Computed values

Compound	Space group	System	Theory	Result	experiment
tetragonal GeSe₂	I4̄2d	+1.6% biaxial strain in the (001) plane	HSE06	volume per atom 29.1 Å³ per atom	-
orthorhombic RuRhNiIr	Cmm2	-	AM05	density of states N(E) averaged over approximately E_F ± 0.2 eV 1.719 states/eV per atom; mean Fermi velocity ⟨v_F⟩ 2.984 10⁵ m/s	-
trigonal BaYCu₂Pb₂	P3̄m1	-	HSE03	calculated E_g 0.00 eV	-
cubic Cs₂KGaF₆	Fm3̄m	-	HSE06	unit-cell parameter a 9.065 Å; ρ 4.356 g/cm³; mean distance to the closest neighbouring atom 2.248 Å; shortest Ga–neighbor distance in the first coordination shell 1.916 Å; distance from Ga to its farthest first-shell neighbor 1.916 Å	-
trigonal Co₃Pt₄Cu₅	P3m1	-0.75% uniaxial strain along [11-20]	PBEsol	unit-cell parameter a 2.636 Å; lattice constant c 25.34 Å; ρ 13.95 g/cm³; mean distance to the closest neighbouring atom 2.514 Å; shortest Co–neighbor distance in the first coordination shell 2.382 Å; distance from Co to its farthest first-shell neighbor 2.636 Å	-
orthorhombic CoTiO₃	Pnma	on the lattice of MnTiO3	GW (G0W0@HSE06)	calculated E_g 2.78 eV	unstrained CoTiO3 (R-3): band gap 2.28 eV
tetragonal TiNi₅Cu₂	I4/mmm	-0.8% biaxial strain in the (001) plane	r2SCAN	out-of-plane strain normal to (001) 1.147 %	-
rhombohedral La₃Co₇Pd₂	R3̄m	-	PBEsol	calculated E_g 0.00 eV	-